| Formula | Space group | Case | Functional | Density of states N(E) averaged over approximately E$_{F}$ ± 0.4 eV [states/eV per atom] | Spin polarization near E$_{F}$ [%] | Cell spin magnetic moment [μB] | Highest spin moment of any atom [μB] |
|---|---|---|---|---|---|---|---|
| PdNi | R-3m | Co substituting for Ni, 25% Co | LDA | 1.374 | -63.38 | 5.384 | 1.974 |